Calculated properties

According to DFT (r2SCAN), GePaSn2 (P4/mmm) has a net moment of 0.00 μB per atom.

According to DFT (r2SCAN), BC5Hf6 (C2/m) has a density of 12.44 g/cm³, an energy above competing phases of 88 meV/atom, a cohesive energy of 7.84 eV/atom and a states at Fermi level of 0.22 per eV per atom.

According to anisotropic Eliashberg theory in r2SCAN, Sc8O5N (Pmmm) (spin-orbit: if heavy) has a superconducting temperature by anisotropic Eliashberg theory in r2SCAN, with any correction for spin-orbit coupling of 1.3 K.

At the DFT (r2SCAN) level, theta-NTa (P-6m2) shows a spin polarisation of the current, negative for the minority spin of 0.00 %, a lowest plasma frequency of any direction of 0.79 eV, a highest plasma frequency of any direction of 1.02 eV, a resistivity times mean free path of 242.7 10⁻¹⁶ Ω m², a resistivity times mean free path, along the best axis of 204.0 10⁻¹⁶ Ω m² and a resistivity times mean free path, along the worst axis of 391.5 10⁻¹⁶ Ω m².

At the r2SCAN+rVV10 level, BaHgTe2 (I-42d) shows a volume of 36.6 Å³ per atom.

At the rev-vdW-DF2 level, Rh2Zn (R-3m) shows a density of 10.89 g/cm³ and a states at Fermi level of 1.15 per eV per atom.

At the DFT (r2SCAN) level, antiperovskite InNTi3 shows a largest atomic moment of 0.38 μB, a magnetisation of 0.00 T, a size of the spin polarisation at Fermi level of 0.00 % and a lead of parallel spins over the best other order of -14 meV per magnetic atom.

At the r2SCAN+U level, Ni4CoGeO8 (F-43m) shows a density of 5.92 g/cm³ and an energy above competing phases of 12 meV/atom.

According to r2SCAN+rVV10, Ba4P2Pt (I-42d) has a density of 5.94 g/cm³, an energy above competing phases of -7 meV/atom and a cohesive energy of 4.31 eV/atom.

According to DFT (r2SCAN), the (100) F4MoO surface (I4) has a surface energy of 0.06 J/m².

According to DFT-PBEsol, C4CaW4 (I4/m) has a volume of 12.4 Å³ per atom.

At the hybrid DFT (HSE06) level, BeCo2O4 (Fd-3m) (temperature: 300) shows a lattice thermal conductivity in its best direction at 300 K by the Boltzmann equation in HSE06 of 75.62 W/(m K), a mean lattice thermal conductivity with one isotope of each element at 300 K by the Boltzmann equation in HSE06 of 75.76 W/(m K), a share of the heat-carrying phonons' scattering that is by four-phonon collisions at 300 K by the Boltzmann equation in HSE06 of 1.9 %, a free path beyond which half of the heat is carried at 300 K by the Boltzmann equation in HSE06 of 108.8 nm, a lattice thermal conductivity along a at 300 K by the Boltzmann equation in HSE06 of 75.62 W/(m K) and a lattice thermal conductivity along b at 300 K by the Boltzmann equation in HSE06 of 75.62 W/(m K).

According to DFT (r2SCAN), MgNiO3Zn (P3m1) (remark: the magnetic order is undecided) has a largest atomic moment of 1.64 μB, a magnetisation of 0.00 T and a lead of parallel spins over the best other order of 0.0 meV per magnetic atom.

At the strained cells' levels (r2SCAN, without spin-orbit coupling) level, wurtzite AlSb (temperature: 300, bands: hse06, carriers: holes, doping: 19) shows a holes' deformation potential of 3.0 eV.

According to DFT (r2SCAN), Pd2Ra3S (Cmmm) has a volume of 35.0 Å³ per atom.

According to DFT (r2SCAN), the (01-12) BaBi2CdLi5Sb2Y surface (P3m1) has a surface energy of 0.48 J/m².

At the DFT (r2SCAN) level, PdZr3 (Cmcm) shows a bulk modulus of 108 GPa.

According to DFT (r2SCAN), the (10-10) Cu2GaInO4 surface (P-3m1) has an ionization potential of 5.00 eV.

At the r2SCAN+rVV10 level, Cu15In4CrS20 (I-4) shows a volume of 18.6 Å³ per atom.

According to r2SCAN+rVV10, the (310) HgSe3Sn surface (C222) has a surface energy of 0.45 J/m².

According to r2SCAN+rVV10, Fe2SSe3 (Pmn21) has a shear modulus of 110 GPa and a Young's modulus of 261 GPa.

At the a fit to the RPA's screening (on r2SCAN's bands) level, CsI8In4La (I-4) shows an inverse range of the screening of 1.13 Å⁻¹.

At the r2SCAN+rVV10 level, the (0001) surface of KCu3S2 (R-3m) shows an ionization potential of 2.51 eV.

According to DFT (r2SCAN), B2Ta5W4 (Cmmm) has a net moment of 0.00 μB per atom.

At the DFT (r2SCAN) level, the (102) surface of ZnAl2Te4 (I-42m) shows a surface energy of 0.41 J/m².

According to DFT (r2SCAN), Cd2La (P6/mmm) (remark: the magnetic order is undecided) has a largest atomic moment of 0.12 μB, a magnetisation of 0.00 T, a size of the spin polarisation at Fermi level of 0.00 % and a lead of parallel spins over the best other order of -3 meV per magnetic atom.

At the r2SCAN+rVV10 level, the (21-30) surface of TlMo3Te3 (P63/m) shows a surface energy of 0.32 J/m².

According to DFT (r2SCAN), HgZn2SbI3 (Pmm2) has an electronic permittivity by r2SCAN of 6.44.

At the DFT (r2SCAN) level, the (010) GaSbSe2Zn2 surface (Imm2) shows a surface energy of 0.38 J/m².

According to DFT (r2SCAN), Co2Ni (I4/mmm) has a volume of 10.7 Å³ per atom.

At the DFT (r2SCAN) level, MgZnSc6Ti8N16 (Pmm2) shows a mean ε2 of the transitions between bands from 800 to 2500 nm of 7.2, a mean absorption of a small sphere in water from 700 to 1350 nm of 18.2 μm² per μm³ and a mean absorption of a small sphere in water from 400 to 700 nm of 12.8 μm² per μm³.

According to hybrid DFT (HSE06), CoGa2S4 (I-4) has a birefringence at 248 nm on HSE06's bands of 0.124 and a refractive index at 248 nm on HSE06's bands of 2.93.